Calculated properties

At the DFT (PBEsol) level, monoclinic Pb4SOSeTe [P2/m] shows a formation energy from the elements of -0.54 eV atom⁻¹.